crystal & symmetry & method & 450 nm reflectance [%] & 550 nm reflectance [%] & 633 nm reflectance [%] & 650 nm reflectance [%] \\
\hline
Sc$_{2}$Cu$_{2}$Bi & P4/mbm & DFT-r2SCAN & 56 & 52 & 50 & 51 \\
Hf$_{3}$Nb$_{2}$Ge$_{3}$ & P6$_{3}$/mcm & DFT-r2SCAN & 48 & 55 & 54 & 54 \\
TaP$_{2}$Se$_{6}$ & R3 & r2SCAN+rVV10 & 30 & 36 & 39 & 39 \\
LiMg2In3 & Cmmm & DFT-r2SCAN & 75 & 70 & 66 & 66 \\